First-principles data

When CsAgSe (Cmcm, No. 63) is calculated with r2SCAN (remark: doubtful), the hole mass (harmonic mean over directions) is 1.331 m_e.